DFT-r2SCAN predicts that orthorhombic Sn1 Sr1 in Cmcm has a maximum ρλ over the transport axes of 68.0 ×10⁻¹⁶ Ω m².